[r²SCAN molecular dynamics] amorphous HfO2 with 6.7 OH per nm², then modified (OH replaced by Cl: 1.7 per nm²), recoil ejection of Cl from the surface, kick along the outward normal to the Cl atom, which has 2 Cl-Hf bonds to the surface and lies 2.32 Å below the highest atom, 1.19 nm² cell at 0 K, one trajectory after a recoil of 6.859 eV (remark: a learned potential made the glass): force pulling the Cl atom back toward the surface at 8.74 fs = 1.38 eV/Å, force pulling the Cl atom back toward the surface at 17.74 fs = 1.55 eV/Å, force pulling the Cl atom back toward the surface at 26.74 fs = 1.45 eV/Å, force pulling the Cl atom back toward the surface at 37.24 fs = 1.25 eV/Å, force pulling the Cl atom back toward the surface at 47.74 fs = 1.03 eV/Å, force pulling the Cl atom back toward the surface at 59.74 fs = 0.86 eV/Å
[one-shot HSE06 on r²SCAN+rVV10 orbitals and geometries] a free-standing (100) film of 6 cation layers cut from non-polar orthorhombic (Pbcn) ZrO2, indexed on a 5.0 × 5.6 × 5.2 Å cell, with 1 × (O replaced by NH) on each face per 29 Å² cell (remark: not checked against measurements; the Pbcn crystal isn't quite a minimum; it may have no barrier to the lower form; sensitive to the arrangement of H; only metastable; the k-mesh can miss a band edge): average bulk-based EA of the two surfaces = 1.12 eV
[r²SCAN on HSE06 geometries] β-Ga2O3 [No. 12], point defect Ag_Ga, charge +1, spin 1/2, on the Ga site with 6 O at a mean 2.00 Å, about C1 symmetry, nucleus: O with 2 Ga at 1.85 to 1.95 Å and 1 Ag at 2.15 Å, with the most spin: ¹⁷O C_Q = 6.43 MHz, ∫(ρ↑ − ρ↓) dV over the atom's Voronoi cell = 0.313 electrons
[DFT-HSE06] low quartz (SiO2), K_i-C_O pair, charge-state-specific ground-state geometry (remark: not checked against measurements): minimum eigenvalue of the elastic dipole tensor P(q = -1), electron chemical potential at the VBM (positive for a defect that expands the host) = 2.2 eV, elastic dipole P_mid (intermediate eigenvalue, positive for outward expansion of the crystal), charge -1, E_F = VBM = 4.2 eV, highest elastic dipole principal value for the defect with charge -1, Fermi level at the top of the valence band (expansion positive) = 8.6 eV
[r²SCAN molecular dynamics] H-passivated Si(100) (2×1), one H per dimer atom, after 6.8 per nm² of H-to-F exchange, one impact of a neutral 25 eV Ar atom, vertical incidence, aimed 0.1 Å from the highest Si, line passing 0.59 Å from an F at z = +1.5 Å and 0.10 Å from an Si at z = 0 (z up from the top), slab 0 K, depth below the host's top atom, negative above (remark: one trajectory, not a mean): depth coordinate of the projectile at time 1.2 fs = -4.69 angstrom, depth coordinate of the projectile at time 7.1 fs = -4.04 angstrom, depth coordinate of the projectile at time 13.1 fs = -3.39 angstrom, depth coordinate of the projectile at time 19.7 fs = -2.75 angstrom, depth coordinate of the projectile at time 21.3 fs = -2.63 angstrom, depth coordinate of the projectile at time 30.3 fs = -2.14 angstrom
[DFT-r2SCAN] amorphous In-Ga-Zn-O (In:Ga:Zn = 1:4:1), O atom (bonded to 2 Ga and 2 Zn; 2.93 Å from the defect) at interstitial H (charge +1; as a hydroxyl; nearest metals Zn at 2.5 Å, Ga at 2.5 Å, Ga at 2.6 Å, Zn at 2.6 Å and Ga at 2.7 Å) (remark: not checked against measurements; a learned potential made the glass; without the cell's charged background, about 0.2 eV higher per unit of positive charge; with the core hole its sign may differ): ΔE_B(O 1s, initial state) with respect to the pristine-film O average = -0.03 eV, ΔE_B(O 1s, initial state) with respect to the same site in the defect-free cell = -0.24 eV
[harmonic transition-state theory on optB88-vdW//rev-vdW-DF2] the reaction cyclo[C(CHCH2)CH(O)CHCHCH]* + O* → cyclo[C(CHCH)CH(O)CHCHCH]* + OH* on Rh(100) (remark: the same calculation in rev-vdW-DF2 missed its lab check on barriers): log10 of the site-normalized forward rate constant in s⁻¹ at unit coverages, 200 °C = -1.2, log10 of the site-normalized forward rate constant in s⁻¹ at unit coverages, 300 °C = 1.2, log10 of the site-normalized forward rate constant in s⁻¹ at unit coverages, 400 °C = 2.8, log10 of the reverse rate constant in s⁻¹ at 300 °C, per site at unit coverages = 1.7
[r²SCAN molecular dynamics] (110) surface of GaAs with one OH bonded to each surface Ga and one H bonded to each surface As, recoil ejection of AsH from the surface, 8.669 eV center-of-mass recoil of AsH along the outward normal, with its As atom 2.08 Å below the highest atom and 3 As-Ga bonds to the substrate, cell area 1.35 nm², T = 0 K, one trajectory: spin magnetic moment within the atom-centered spheres of the AsH at 120.49 fs into the trajectory = 0.70 μ_B, spin magnetic moment within the atom-centered spheres of the AsH at 151.02 fs into the trajectory = 0.83 μ_B, spin magnetic moment within the atom-centered spheres of the AsH at 182.52 fs into the trajectory = 0.82 μ_B
[PBE0-D3(BJ)/SMD//B3LYP-D4] aqueous Si-O bond cleavage by HF in the silylated oxide or low-k film cluster model Si(CH2Cl)(CH3)2-OSiH3, 3 extra explicit H2O, [etchant] = 1 M, associative pathway (remark: this method missed its lab check): free energy of the pre-reaction complex with respect to the isolated reactants at 25 °C = 28.3 kJ mol⁻¹, Gibbs free energy of the intermediate (adduct) relative to the separated reactants at 25 °C = 105.4 kJ mol⁻¹, G(product complex) − G(separated reactants) at 25 °C = 21.8 kJ mol⁻¹
[TASK on r²SCAN geometries] ZnO (P63mc) with V on 1.39% of the Zn sites (5.9×10²⁰ cm⁻³), periodic array of neutral dopants, at the undoped r2SCAN lattice, no spin-orbit coupling (remark: not checked against measurements): computed V d in-gap level position (majority spin, mean) relative to the valence band maximum = 1.47 eV, computed bottom of the majority-spin vanadium d band inside the band gap above the valence-band edge = 1.47 eV, computed upper edge of the majority-spin vanadium d level in the band gap above the valence-band maximum = 1.48 eV, occupation of the in-gap V d level in the majority-spin channel = 100 %, V character of the majority spin in-gap V d level = 81 %
[DD-r²SCAN] diamond (C), point defect Pd_C, charge-state-specific ground-state geometry: principal value of the isotropic elastic dipole tensor, P, for q = -1 and E_F = E_VBM (positive = expansive) = 39.6 eV
[transition-state theory on RPBE with PBEsol's prefactor] individual Ag adatom at the Hf(0001) B-step with triangular microfacets (remark: the same calculation in r2SCAN+rVV10 missed its lab check on barriers; the program warned about an electronic state): k_hop,down per path (T = 25 °C) = 310 s⁻¹, k_hop,down per path (T = 100 °C) = 27000 s⁻¹, k_hop,down per path (T = 250 °C) = 4.5e+06 s⁻¹, k_hop,down per path (T = 400 °C) = 7.6e+07 s⁻¹
[LAK on r²SCAN geometries] amorphous In-Ga-Zn-O (In:Ga:Zn = 5:1:6), O atom (bonded to 2 In and 1 Ga; 3.18 Å from the defect) at an O vacancy with one H 3.2 Å away (charge -1; as H on metal; the missing O was bonded to 1 In, 1 Ga and 1 Zn; the metals nearest to the vacant site are In at 1.7 Å, In at 2.0 Å, In at 2.3 Å, Zn at 2.3 Å and Zn at 3.7 Å) (remark: such values missed their lab check; a learned potential made the glass; the structure isn't a minimum in HSE06; metals trap two of the electrons, and in HSE06 such forms are almost never as stable as charge +1): ¹⁷O C_Q = 3.46 MHz
[PBEsol on HSE06 geometries] α-Al2O3, F_O-C_Al pair, charge +3, spin 1/2, about C1 symmetry, nucleus: Al with 5 O at 1.81 to 2.00 Å, 2.0 Å from the atom with the most spin (remark: the isotropic part lacks core polarization): ²⁷Al isotropic hyperfine coupling constant = -11.7 MHz, ²⁷Al dipolar hyperfine coupling b (A_∥ = a_iso + 2b) = 0.61 MHz
[DFT-r2SCAN] a-In-Zn-O (cation ratio In:Zn = 2:1), O atom (bonded to 4 In; 3.72 Å from the defect) at an O vacancy (charge +2; the missing O was bonded to 3 In and 1 Zn; nearest metals Zn at 2.0 Å, In at 2.4 Å, In at 2.5 Å, In at 2.6 Å and In at 3.3 Å) (remark: such values missed their lab check; a learned potential made the glass): ¹⁷O C_Q = -3.28 MHz, asymmetry parameter of the nuclear quadrupole interaction = 0.74
[r²SCAN+rVV10//rev-vdW-DF2] the reaction CH2CCH(CH2)O* + O* → CH2CH(O)CCH* + OH* on Ir(100) (remark: the same calculation in rev-vdW-DF2 missed its lab check): barrier height from the separately adsorbed reactants = 0.85 eV
[rev-vdW-DF2] Ni(cyclo[CCHCHCHCH])(NO) adsorbed on Ni-terminated δ-Ni2Si(100) (axes b < a < c) precovered with 15.3 Si per nm², slab area 1.05 × 10⁻¹⁴ cm² per cell (remark: this method missed its lab check on clean surfaces; the surface itself rearranges; an adsorbed state may be short-lived): formation energy referenced to solid Ni and gas-phase CH4, NH3, H2O and H2 = 6.68 eV
[rev-vdW-DF2//r²SCAN+rVV10] bare Au(100) following hydrogen adsorption, 0.7 × 10¹⁴ cm⁻² H added, periodic surface cell, 1.34 nm² in area (remark: r2SCAN+rVV10 missed its lab check on level shifts): E_vac − E_F = 5.31 eV, change in work function from the unmodified surface = 0.00 eV
[r²SCAN with HSE06 band edges] cubic ordered Mg0.25Zn0.75Se [No. 215], point defect Ru_Zn, ordered alloy: highest stable charge state = 2 e, minimum stable charge q_min = -1 e
[r²SCAN+rVV10] ZrSiO4 (amorphous), one triplet O2 molecule, at one cell's bottleneck, in a ring of 2 Zr, 4 Si and 6 O atoms, centred 1.7 Å from the nearest atom of the undisturbed glass, closest contact O to O 2.41 Å, at the transition state (remark: a learned potential made the glass; the search can miss sites where the gas takes an electron or reacts): net Bader charge on the molecule = -0.11 e, molecular spin population as a fraction of that of the isolated molecule = 0.96, separation of the bonded atoms in the molecule = 1.231 angstrom, largest atomic displacement u_max (glass atoms only) = 0.76 angstrom, energy cost of deforming the glass = 1.12 eV
[PBEsol on HSE06 geometries] bixbyite Y2O3, Hf_Y-Ca_Y pair, charge -1, spin 1/2, on the Y site with 6 O at a mean 2.28 Å and the Y site with 6 O at a mean 2.28 Å, about C1 symmetry, nucleus: Hf with 6 O at 2.06 to 2.20 Å, part of the defect, 3.53 Å from the atom with the most spin (remark: hardly checked against measurements for such a metal; the isotropic part lacks core polarization): isotropic component of the ¹⁷⁷Hf hyperfine tensor = 15.6 MHz, dipolar ¹⁷⁷Hf hyperfine coupling constant T (A∥ = a_iso + 2T) = 0.13 MHz
[RPBE + harmonic transition-state theory on rescaled r²SCAN geometries and vibrations] one carbon atom introduced into the amorphous W2N structure, over-barrier hopping only, averaged over simulation cells (remark: not checked against measurements; the glass itself settled at a site, which makes this unsure; a most stable site has a host atom moved to another place, and a lower one may have been missed; for H in metallic glasses such barriers are mostly above the measured ones; a learned potential made the glass; may be off by several orders of magnitude): decadic logarithm of the 25 °C diffusion constant in m²/s = -54.5, decadic logarithm of the 100 °C diffusion constant in m²/s = -44.9, decadic logarithm of the 400 °C diffusion constant in m²/s = -27.8
[ωB97M-V/SMD//B3LYP-D4] aqueous Sn(OH)F2-OSn(OH)3 + H2O2 reaction (Sn–O cleaved, etchant O–O bond preserved, SnO2 cluster model), explicit solvation by 3 further H2O, 1 mol dm⁻³ etchant, mechanism in which the metal first coordinates the new ligand (remark: this method missed its lab check; the change with temperature is unreliable; rough, as its top isn't a saddle; the metal has fewer neighbors than in many solids, so may react far more easily than its film; the metal may hold too few waters; ωB97M-V's barriers on metals are below measured ones; forms with a further bridge, which can be much lower, were left out): Gibbs free energy barrier at 80 °C (largest rise from the reactants or any preceding minimum, including off-path minima) = 59.1 kJ mol⁻¹, log10 of the Eyring rate constant per bond (s⁻¹) at 80 °C and 1 M etchant = 4.1
[LAK on r²SCAN geometries] a-InGaZnO4, O atom (bonded to 2 In and 1 Zn; 2.95 Å from the defect) at an O vacancy with one H 2.3 Å away (charge +1; as H on metal; the missing O was bonded to 1 In, 1 Ga and 2 Zn; the metals nearest to the vacant site are Ga at 2.0 Å, Zn at 2.2 Å, Zn at 2.4 Å, In at 3.0 Å and Ga at 3.1 Å) (remark: such values missed their lab check; a learned potential made the glass): ¹⁷O C_Q = 4.77 MHz
[LDA on PBEsol geometries] Al3Sc [Pm-3m], randomly placed In atoms on Al sites, 5.8 per 100 lattice sites, or 8% of the Al sites: density of states at the Fermi level = 0.34 states/(eV atom)
[binary-encounter-Bethe (BEB) theory on G0W0 levels//ωB97X-D3(BJ)] gaseous Hf(NMe2)3(NEtMe), name: tris(dimethylamido)(ethylmethylamido)hafnium (remark: not checked against measurements): maximum total electron-impact ionization cross section = 43.8 Å², electron energy at the ionization cross section maximum = 72 eV
[r²SCAN+rVV10] Y,V:HfO2, orthorhombic Pbcn, 3.12% Y + 3.12% V on cation sites, zero stress, one Hf30YVO64 special quasirandom structure (SQS): effective coordination number of yttrium = 5.8, mean Y bond length = 2.222 angstrom, effective coordination number of hafnium = 5.8, mean Hf bond length = 2.078 angstrom, effective coordination number of vanadium = 4.9, mean V bond length = 1.847 angstrom
[DFT-r2SCAN] Ga on Si's site near the interface of Si3N4 on the polar faces of Al0.25Ga0.75N, 5.0 Å into the amorphous Si3N4 from interface 2, the N face, (000-1), of Al0.25Ga0.75N against Si3N4, at a site bonded to 4 N (remark: one site in one model; the same calculation in HSE06 missed its lab check): defect transition level (0/-1) above E_V of Al0.25Ga0.75N = 1.82 eV
[harmonic transition-state theory on rev-vdW-DF2] dissociation of adsorbed HCOOH to adsorbed HCO and OH on the Mo(110) surface with (CH3)3CN preadsorbed at a coverage of 1.7 nm⁻², slab area 1.75 × 10⁻¹⁴ cm² per cell (remark: this method missed its lab check on clean surfaces' barriers): log10 of the forward rate constant in s⁻¹ at 200 °C = 10.8, log10 of the forward rate constant in s⁻¹ at 300 °C = 11.3, log10 of the forward rate constant in s⁻¹ at 400 °C = 11.6, log10 of the reverse rate constant in s⁻¹ at 300 °C, per site at unit coverages = -3.0
[HSE06 on r²SCAN geometries] amorphous In-Ga-Zn-O (In:Ga:Zn = 1:2:1), Ga atom (neighbours O at 1.84, 1.85 and 1.87 Å; nearest metal Zn at 2.69 Å; 1.87 Å from the defect) with the most spin in its sphere at an O vacancy holding one H (charge 0; as H on metal; the missing O was bonded to 2 Ga and 1 Zn; nearest metals Zn at 1.7 Å, Ga at 1.9 Å, Ga at 1.9 Å, Ga at 3.1 Å and Zn at 3.3 Å) (remark: not checked against measurements; a learned potential made the glass; it may ionize in a larger cell; this method's Ga and In couplings were 30 to 70% too small in two measured radicals; the isotropic part lacks core polarization; this form is never the stable one in HSE06): A_iso(⁶⁹Ga) = 2217 MHz, gallium-69 principal hyperfine value of least magnitude = 2154 MHz, ⁶⁹Ga HFC tensor principal value of intermediate magnitude = 2154 MHz, principal ⁶⁹Ga HFCC (largest in magnitude) = 2342 MHz
[HSEsol] tetragonal GeO2, Si_Ge-Al_Ge pair, charge-state-specific ground-state geometry (remark: not checked against measurements): minimum eigenvalue of the elastic dipole tensor P(q = -1), electron chemical potential at the VBM (positive for a defect that expands the host) = -10.9 eV, elastic dipole P_mid (intermediate eigenvalue, positive for outward expansion of the crystal), charge -1, E_F = VBM = -8.1 eV, highest elastic dipole principal value for the defect with charge -1, Fermi level at the top of the valence band (expansion positive) = -5.3 eV
[r²SCAN ΔSCF on r²SCAN+rVV10 geometries] uncovered (0001) face of ruthenium, C atom (bonded to 3 H and N; one of 6 alike) of intact adsorbed HfCp(NMe2)3, areal coverage of 0.99 per square nanometer (remark: not checked against measurements): chemical shift ΔE_b of the C 1s core level, vacuum-referenced by adding the adsorbate-free surface's work function, relative to C bound to 3 H and N in an isolated HfCp(NMe2)3 molecule = -0.10 eV